{"compound": "monoclinic Sc8AlInN10", "space_group": "P2/m", "system": "under biaxial strain of +4.5% in the (001) plane", "method": "LDA", "distance from indium to the furthest atom in its first coordination sphere [Å]": 2.307, "ε_⊥ (normal to the (001) plane) [%]": -2.216}